gas-phase ion-pair formation e⁻ + Fe(iPr-amd)2 → Fe(iPr-amd)⁺ + iPr-amd⁻ + e⁻, iPr-amd: N,N'-diisopropylacetamidinato by ωB97M-V//ωB97X-D3(BJ) (remark: not checked against measurements) => thermochemical threshold energy at 0 K 8.14 eV
the gas-phase dissociative electron attachment e⁻ + Rh(EtCp) → Rh⁻ + EtCp by CCSD(T)//ωB97X-D3(BJ) (remark: not checked against measurements; an atom's spin-orbit lowering may be too small) => thermochemical threshold energy at 0 K 2.15 eV
gas-phase dissociative electron attachment e⁻ + Mg(OH)(OtBu) → Mg(OH)⁻ + OtBu by CCSD(T)//ωB97X-D3(BJ) (remark: not checked against measurements) => thermochemical threshold energy at 0 K 3.13 eV
gas-phase ion-pair formation e⁻ + Mo(CO)(NH3) → Mo(NH3)⁻ (as loosely held pieces) + CO⁺ + e⁻ by B2GP-PLYP-D3(BJ)//ωB97X-D3(BJ) (remark: not checked against measurements) => thermochemical threshold energy at 0 K 14.86 eV
the gas-phase dissociative ionization e⁻ + Nb(NMe2)4 → Nb(NMe2)3 + NMe2⁺ (rearranged) + 2 e⁻ by B2GP-PLYP-D3(BJ)//ωB97X-D3(BJ) (remark: not checked against measurements) => thermochemical threshold energy at 0 K 9.43 eV
gas-phase ion-pair formation e⁻ + Zr(OMe)4(OMe2) → Zr(OMe)3(OMe2)⁺ + OCH3⁻ + e⁻ by ωB97M-V//ωB97X-D3(BJ) (remark: not checked against measurements) => thermochemical threshold energy at 0 K 7.58 eV
gas-phase dissociative ionization e⁻ + Sc(iPr)Cl2 → Sc(iPr)Cl + Cl⁺ + 2 e⁻ by ωB97M-V//ωB97X-D3(BJ) (remark: not checked against measurements) => thermochemical threshold energy at 0 K 18.34 eV
gas-phase dissociative ionization e⁻ + S(NHMe)(NEtMe) → S(NHMe) + NEtMe⁺ (rearranged) + 2 e⁻ by r2SCAN-D4//ωB97X-D3(BJ) (remark: not checked against measurements) => thermochemical threshold energy at 0 K 7.19 eV
the gas-phase ion-pair formation e⁻ + Y(NCO)3 → Y(NCO)2⁺ + NCO⁻ + e⁻ by CCSD(T)//ωB97X-D3(BJ) (remark: not checked against measurements) => thermochemical threshold energy at 0 K 8.18 eV
gas-phase dissociative ionization e⁻ + Ti(OMe)4(NHMe2) → Ti(OMe)3(NHMe2)⁺ + OCH3 + 2 e⁻ by B2GP-PLYP-D3(BJ)//ωB97X-D3(BJ) (remark: not checked against measurements) => thermochemical threshold energy at 0 K 8.56 eV
gas-phase dissociative ionization e⁻ + VH(OEt)3 → VH(OEt)2 + OEt⁺ (rearranged) + 2 e⁻ by ωB97M-V//ωB97X-D3(BJ) (remark: not checked against measurements) => thermochemical threshold energy at 0 K 9.47 eV
loss of neutral YCl2 on electron ionization of gaseous YCl2(NiPr2) to leave a rearranged NiPr2⁺ cation and 2 free electrons by B2GP-PLYP-D3(BJ)//ωB97X-D3(BJ) (remark: not checked against measurements) => thermochemical threshold energy at 0 K 8.57 eV
gas-phase ion-pair formation e⁻ + RuH(iPr-amd)(CO)2 → Ru(iPr-amd)(CO)2⁺ + H⁻ + e⁻, iPr-amd: N,N'-diisopropylacetamidinato by r2SCAN-D4//ωB97X-D3(BJ) (remark: not checked against measurements; a ground state's spin is unsure) => thermochemical threshold energy at 0 K 9.08 eV
loss of neutral AsH2 on electron ionization of gaseous AsH2(NiPr2) to leave a rearranged NiPr2⁺ cation and 2 free electrons by B2GP-PLYP-D3(BJ)//ωB97X-D3(BJ) (remark: not checked against measurements) => thermochemical threshold energy at 0 K 6.78 eV
gas-phase dissociative ionization e⁻ + Sc(OH)(OEt)2 → Sc(OEt)2⁺ + OH + 2 e⁻ by B2GP-PLYP-D3(BJ)//ωB97X-D3(BJ) (remark: not checked against measurements) => thermochemical threshold energy at 0 K 11.01 eV
the gas-phase dissociative ionization e⁻ + VCl3(NMe2) → VCl3 + NMe2⁺ (rearranged) + 2 e⁻ by B2GP-PLYP-D3(BJ)//ωB97X-D3(BJ) (remark: not checked against measurements; spin-contaminated) => thermochemical threshold energy at 0 K 8.01 eV
gas-phase dissociative ionization e⁻ + AuMe(PMe3) → Au(PMe3) + CH3⁺ + 2 e⁻ by CCSD(T)//ωB97X-D3(BJ) (remark: not checked against measurements) => thermochemical threshold energy at 0 K 13.06 eV
gas-phase dissociative ionization e⁻ + NbO(OH)(OiPr)2 → NbO(OiPr)2 + OH⁺ + 2 e⁻ by B2GP-PLYP-D3(BJ)//ωB97X-D3(BJ) (remark: not checked against measurements) => thermochemical threshold energy at 0 K 18.09 eV
the gas-phase ion-pair formation e⁻ + MnCp(CO)2(CNMe) → Mn(CO)2(CNMe)⁺ + Cp⁻ + e⁻, CNMe: methyl isocyanide by ωB97M-V//ωB97X-D3(BJ) (remark: not checked against measurements; the double hybrid and the other functionals disagree) => thermochemical threshold energy at 0 K 7.93 eV
gas-phase dissociative electron attachment e⁻ + P(NH2)(OtBu)2 → P(NH2)(OtBu) + OtBu⁻ by PBE0-D3(BJ)//ωB97X-D3(BJ) (remark: not checked against measurements) => thermochemical threshold energy at 0 K 2.00 eV
the gas-phase ion-pair formation e⁻ + MoMeCl5 → MoCl5⁻ + CH3⁺ + e⁻ by CCSD(T)//ωB97X-D3(BJ) (remark: not checked against measurements; some of this molecule's thresholds have a large triples correction) => thermochemical threshold energy at 0 K 6.17 eV
the gas-phase ion-pair formation e⁻ + Pd(MeCp)(allyl) → Pd(allyl)⁺ + MeCp⁻ + e⁻ by PBE0-D3(BJ)//ωB97X-D3(BJ) (remark: not checked against measurements) => thermochemical threshold energy at 0 K 7.85 eV
gas-phase dissociative electron attachment e⁻ + ScCl2(NEt2) → ScCl2⁻ + NEt2 by B2GP-PLYP-D3(BJ)//ωB97X-D3(BJ) (remark: not checked against measurements) => thermochemical threshold energy at 0 K 2.52 eV
gas-phase ion-pair formation e⁻ + TiCpF2 → TiCpF⁺ + F⁻ + e⁻ by CCSD(T)//ωB97X-D3(BJ) (remark: not checked against measurements) => thermochemical threshold energy at 0 K 9.38 eV